Formula & System & Method & Remark & lg(r$_{net}$ / s⁻¹) per site, competing pathways excluded, T = 150 °C & lg(r$_{net}$ / s⁻¹) per site, competing pathways excluded, T = 250 °C & lg(r$_{net}$ / s⁻¹) per site, competing pathways excluded, T = 350 °C \\
\hline
amorphous Si$_3$N$_4$ film surface with NH$_2$ and NH site densities of 4.3 and 4.3 nm⁻², respectively & reaction Mo(C6H6)2 → Mo(C6H6)* + C6H6 at a full inhibitor layer of acetic acid (bound by AcOH + NH2* → C2H3O2* + NH3; 4.3 per nm²), less one molecule per cell,, surface cell area 1.16 nm², p = 10 Pa & transition-state theory on rev-vdW-DF2//r²SCAN+rVV10 & not checked against measurements; a structure isn't fully relaxed; its edge-sharing tetrahedra may be unusually reactive; one patch of a glass that a learned potential made; the slab has a lower form; with estimated vibrations & -10.5 & -8.0 & -6.3 \\